At the DFT-PBEsol level, TiNbNi2Zn2 (P-3m1) (+2% uniaxial strain along [1-100]) shows a density of states N(E) averaged over approximately EF ± 0.2 eV of 0.437 states/eV per atom, a ΔE vs. the undeformed cell of 3.725 meV per atom and a σ_uniaxial (tensile > 0) of 4.505 GPa. According to PBEsol+SOC, Pd2Cu3In3 (P-62m) (on the lattice of Pd2Au3In3) has a density of states N(E) averaged over approximately EF ± 0.2 eV of 0.245 states/eV per atom.